Computed values

The Zn–Zn complex (Zn(Ga)–Zn(Ga)) in monoclinic InGaZnO4 in P2/m (Ga and Zn ordered in rows, charge 0, spin 1, about C2h symmetry, nucleus: Zn with 4 O at 1.93 to 2.01 Å, part of the defect, 2.01 Å from the atom with the most spin, mean of 2 alike) was studied in PBEsol on HSE06 geometries (remark: a mean over unlike nuclei or directions; not a gapped ground state in this method), where its integrated spin magnetization in the atom's Voronoi volume equals 0.050 electrons.
Within ωB97M-V/SMD//B3LYP-D4, water attack on Si(GeH3)F2–H (molecular model of SiGe) with Si–H bond scission in the aqueous phase (3 further explicit waters, in pure water, associative path) (remark: this method missed its lab check; the change with temperature is unreliable) is found to have a ΔG‡(80 °C, largest rise from reactants or any earlier minimum) of 75.2 kJ/mol, a lg(k/s⁻¹) per bond from Eyring theory in pure H2O at 80 °C of 1.7, a ΔG‡(160 °C, largest rise from reactants or any earlier minimum) of 87.7 kJ/mol and a lg(k/s⁻¹) per bond from Eyring theory in pure H2O at 160 °C of 2.4.
gaseous SiH2(thf)⁻ (doublet, in loosely held pieces, anion of: dihydrido(tetrahydrofuran)silicon) was studied in ωB97X-D3(BJ), where its energy of zero-point vibrations equals 3.549 eV.
polar o-Hf0.5Zr0.5O2 with 3.12% of the cations replaced by Ca and 1.56% of the O sites left vacant as compensation ((001) film at -3% biaxial strain, one quasi-random Zr16Hf15CaO63 cell, uniform polarization reversal through the tetragonal structure) was studied in r2SCAN+rVV10 (remark: this method missed its lab check; real films switch at far lower fields), where its intrinsic coercive field from the maximum slope of the switching path, forward equals 10.9 MV/cm and its homogeneous-switching coercive field from the path's steepest slope, backward equals 8.5 MV/cm.